## Ca5CAs2 (space group P2_1/c)
r2SCAN+rVV10 results
mass density: 2.98 g/cm³
energy relative to the most stable decomposition products: 40 meV atom⁻¹
E_coh: 4.02 eV/atom

## LiGeO2 (space group Pccn)
r²SCAN results
formation enthalpy: -1.89 eV/atom

## Fe4ZrP2 (space group P4_2/mnm), double counting: fixed, kelvin: 600
r2SCAN+DMFT at 600 K with a fixed double counting results
magnetic-ion share of the DMFT DOS at the gap edge where that share is smaller (0 if gapless or if a wide band sets the gap): 0.00 %

## BiGa2O5 (space group P21/c)
r2SCAN+rVV10 results
theoretical minimum direct band gap: 0.37 eV

## Cr2P (space group Pnnm)
r²SCAN results
remark: the magnetic order is undecided
net magnetic moment μ: 0.14 Bohr magnetons per atom

## In2Cd3S6 (space group R3)
HSE results
theoretical minimum direct band gap: 2.28 eV

## Fe3W (space group Cmcm)
r²SCAN results
volume: 12.6 Å^3/atom

## Ir4O (space group Pm-3m)
r²SCAN results
volume: 13.6 Å^3/atom

## Nb3Cr2O10 (space group P4_2/mnm)
r2SCAN+U results
mass density: 5.44 g/cm³
energy relative to the most stable decomposition products: 7 meV atom⁻¹

## RuY3GdI5 (space group P1)
HSE results
theoretical minimum direct band gap: 0.53 eV

## K2MgH4 (space group I4/mmm)
r²SCAN results
mass density: 1.63 g/cm³
energy relative to the most stable decomposition products: -6 meV atom⁻¹
E_coh: 2.17 eV/atom

## CoMn3Hf2 (space group R-3m)
r²SCAN results
remark: the magnetic order is undecided
largest atom-resolved magnetic moment: 3.03 Bohr magnetons
magnetization: 1.01 T
absolute value of the spin polarization at E_F: 21 %
energy advantage of parallel spin alignment over the best alternative arrangement: 1 meV per magnetic atom